monoclinic TlAsO3 (space group No. 14) was studied in HSE06, where its computed band gap equals 4.2 eV.

Within r2SCAN, for the best-conducting or the mean polarisation, hexagonal Li2Cu3Al (space group No. 194) is found to have an energy of the lowest plasmon for the best-conducting or the mean polarisation of 11.53 eV.

Within r2SCAN, BaS9 (space group P1) is found to have an energy of formation of -0.5 eV per atom.

Within r2SCAN, rhombohedral NaSn2S4 (space group No. 166) is found to have an energy of formation of -0.7 eV per atom.

Within r2SCAN+rVV10, monoclinic CuZn2 (space group No. 11) is found to have a computed band gap of 0.0 eV.

cubic YSn3 was studied in r2SCAN, where its shear modulus equals 14 GPa and its Young's modulus equals 40 GPa.

Within r2SCAN, trigonal MgBe3GeN4 (space group No. 156) is found to have a volume of 8 Å³ per atom.

Within HSE06, Y7ScO12 (space group R-3) (temperature: 300) is found to have a lattice thermal conductivity in its best direction at 300 K by the Boltzmann equation in HSE06 of 12.96 W/(m K), a mean lattice thermal conductivity with one isotope of each element at 300 K by the Boltzmann equation in HSE06 of 12.34 W/(m K), a share of the heat-carrying phonons' scattering that is by four-phonon collisions at 300 K by the Boltzmann equation in HSE06 of 2.1 %, a free path beyond which half of the heat is carried at 300 K by the Boltzmann equation in HSE06 of 91.2 nm, a lattice thermal conductivity along a at 300 K by the Boltzmann equation in HSE06 of 12.96 W/(m K) and a lattice thermal conductivity along b at 300 K by the Boltzmann equation in HSE06 of 12.96 W/(m K).